Calculated properties

1. amorphous Al2O3 with 7.2 OH per nm², surface Al atom (bonded to 5 O, and to O of the adsorbate; 2.0 Å below the adsorbate-free surface's top heavy atom) beside intact adsorbed RuCpEt(CO)2, coverage 0.90 per nm²: PBEsol ΔSCF on r2SCAN+rVV10 geometries (remark: its lab check passed, but had no case like this; one small patch, and a learned potential made the glass; the surface is metastable, as it has a lower form) ΔBE(Al 2p3/2) vs. the substrate peak 0.79 eV